Simulation summary

## amorphous WO3 with 4.1 OH per nm² (a model of tungsten's native oxide), inhibitor layer of butylphosphonic acid (bound by BuPO3H2 + OH* → PC4H10O3* + H2O), 1.46 nm² cell
r²SCAN+rVV10 results
remark: this method missed its lab check on layers' densities and losses; one patch of a glass that a learned potential made
reaction energy per molecule for raising the grafting density from 0 to 0.7 nm⁻²: -1.20 eV

## bare Mo(110), reaction Mo(CO)6 → Mo(CO)5* + CO* at a full inhibitor layer of (dimethylamino)trimethylsilane (bound by SiMe3(NMe2) → SiC5H14N* + ½ H2; 2.0 per nm²), less one molecule per cell,, 1.54 nm² cell
rev-vdW-DF2//r²SCAN+rVV10 results
remark: not checked against measurements
reaction energy to the adsorbed products, relative to the separated reactants: -5.48 eV

## otherwise uncovered germanium (001) surface with 2×1 periodicity, reaction SiH2* → SiH* + H* (decomposition of an adsorbed fragment; the group's H moves to a surface Ge atom that is two bonds from its site) bridging the two atoms of one dimer (Ge and Ge), 2.56 nm² cell
transition-state theory on rev-vdW-DF2//r²SCAN+rVV10 results
remark: r2SCAN+rVV10 missed its lab check on barriers
decadic logarithm of the kinetic constant for passing over the barrier, k in s⁻¹, at 300 °C: 3.4
decadic logarithm of the kinetic constant for passing over the barrier, k in s⁻¹, at 400 °C: 4.8
decadic logarithm of the kinetic constant for passing over the barrier, k in s⁻¹, at 500 °C: 5.9

## 8-formula-unit CaTiO3 perovskite supercell with 7 Hf substituted for Ti, one quasi-random cell, stress-free, space group P-1, pseudocubic axes a ≤ b ≤ c
DFT (LDA) results
remark: not checked against measurements
lattice parameter along the a axis: 3.910 Å
b: 3.921 Å
unit-cell dimension c: 3.923 Å
cell volume divided by the number of formula units: 60.11 Å^3
average M–X–M angle between connected octahedra: 145.7 deg
maximum deviation of the cell angles from 90°: 2.0 deg

## the reaction Ti(N(CH3)2)2(NH3)* → Ti(N(CH3)2)2(NH2)* + H* on N/Ti-terminated TiN(100)
harmonic transition-state theory on RPBE//rev-vdW-DF2 results
remark: the barrier may be too low, as DFT didn't follow the whole path
lg(k_fwd/s⁻¹) at 200 °C: 9.0
lg(k_fwd/s⁻¹) at 300 °C: 9.6
lg(k_fwd/s⁻¹) at 400 °C: 10.0
log10 of the backward rate constant in site⁻¹ s⁻¹ at 300 °C and unit coverages: 6.1

## 4H-SiC, F_i migration, path: the lowest for long-range travel within one plane, charge -1
DFT-r2SCAN results
remark: a rival form or path lies close; not checked against measurements
diffusion barrier at -1.5% volume change under isotropic (hydrostatic) strain: 2.466 eV
diffusion barrier at +1.5% volume change under isotropic (hydrostatic) strain: 2.256 eV
migration energy at -2% biaxial strain in the (001) plane: 2.155 eV
migration energy at +2% biaxial strain in the (001) plane: 2.518 eV
diffusion barrier for the most favourable orientation under uniaxial [100] loading, strain -1%: 2.311 eV
diffusion barrier for the most favourable orientation under uniaxial [100] loading, strain +1%: 2.388 eV

## SiCl4 adsorbed on β-Si3N4(0001) with 6.0 OH and 6.0 NH per nm², coverage 0.67 per nm², intact
r²SCAN+rVV10 results
remark: the surface is metastable, as it has a lower form
deformation energy of the surface: 0.00 eV
adsorbate distortion energy: 0.00 eV
interaction energy of the strained adsorbate and surface in the distortion/interaction analysis: -0.41 eV
change in nonlocal dispersion energy on adsorption: -0.29 eV
change in zero-point vibrational energy on adsorption: 0.01 eV
maximum adsorbate vibrational wavenumber (harmonic approximation): 617 cm^-1

## amorphous InGaZnO4 with 6.9 OH per nm², O atom (in HMgO; bonded to H and Mg, and to Zn of the surface) of the adsorbed product of the step O-Mg(C5H5)* + H2O → O-Mg(OH)* + CpH (earlier: MgCp2 binds at O-H and loses Cp as CpH), coverage 0.86 per nm²
r²SCAN ΔSCF on r²SCAN+rVV10 geometries results
remark: its lab check passed, but had no case like this; one small patch, and a learned potential made the glass; the surface is metastable, as it has a lower form; the product may have lower forms
O 1s XPS peak position on a binding-energy scale zeroed at the adsorbate-free surface's vacuum level and calibrated with one measured line: 536.11 eV
O 1s binding energy shift relative to the substrate peak: 1.56 eV
initial-state part of BE(O 1s) − BE(substrate O 1s): -0.07 eV
ΔBE_final(O 1s) vs. substrate peak: 1.63 eV

## [MoF2(OH)4]²⁻ in aqueous solution, octahedral, triplet
B3LYP-D4/C-PCM with no outer waters results
shortest Mo–F bond length: 2.037 Å
longest Mo–F bond distance: 2.062 Å
shortest Mo–OH bond length: 1.976 Å
maximum Mo–O bond length to a hydroxide ligand: 2.061 Å

## interstitial O in a stack of amorphous HfO2 and amorphous SiO2 between TiN(001) electrodes with 1.7 more O per nm², 10.5 Å from the electrode's outer plane at interface 1 (with the amorphous HfO2) and 1.7 Å from the boundary between the oxides, in the amorphous HfO2, 8.6×10¹³ per cm²
DFT-r2SCAN results
remark: one site in one model; the defect moves or rebonds away from this site
Bader electron transfer from the defect to the electrode: -0.95
Q_Bader(O): -1.30 e
shortest bond length of the O atom, to Hf: 1.94 Å

## charge-compensated Y/Sc co-doped polar orthorhombic HfO2 (Pca2_1) with Y on 3.12% and Sc on 3.12% of cation sites and vacancies on 1.56% of O sites, stress-free, one quasi-random Hf30YScO63 cell, lowest unconstrained path found for polarization reversal in 32 formula units
r²SCAN+rVV10 results
volume per cation site at the transition state: 33.07 Å^3
theoretical electronic band gap (at the transition state): 3.9 eV

## the reactant complex of the gas-phase reaction Al(CH3CH(CH3)O)(CH3)2 + HOSiH2OSiH2OH → Al(OSiH2OSiH2OH)(CH3CH(CH3)O)(CH3) + CH4, singlet; path: direct proton transfer from the second OH; second reactant: a molecular model of a pair of neighbouring silanols; surface modeled: silica
ωB97M-V//ωB97X-D3(BJ) results
remark: not checked against measurements
enthalpy minus the summed enthalpies of the isolated reactants, all at 298 K: -121.6 kJ/mol

## [CrO2(O2)(H2O)]⁰(aq), roughly trigonal bipyramidal, singlet, ligand bound by 2 O; ligand, in any protonation state: peroxide
ωB97M-V/SMD//B3LYP-D4 with 12 explicit outer waters results
net IAO charge on the outer-sphere waters: 0.18 e

## atomic O adsorbed on Sc/Si-terminated ScSi(010) (axes c < a < b)
r²SCAN+rVV10//rev-vdW-DF2 results
remark: the same calculation in rev-vdW-DF2 missed its lab check; the program warned about an electronic state
formation energy ΔEf with respect to gaseous H2O and H2: -1.55 eV

## polar orthorhombic (Pca21) ZrO2 with Ti on 6.25% of the cation sites, (001) film at -1% biaxial strain, one quasi-random Zr30Ti2O64 cell, uniform polarization reversal through the tetragonal structure
DFT-r2SCAN results
remark: not checked against measurements
activation barrier for ferroelectric switching: 42.2 meV per formula unit
end-point energy difference of the switching path (final minus initial) at fixed dopant arrangement: 2.7 meV per formula unit
switched charge density along c divided by two (Ps): 54.6 μC cm⁻²

## gaseous LaS, name: lanthanum monosulfide
ωB97M-V without VV10//ωB97X-D3(BJ) results
permanent dipole moment: 6.09 D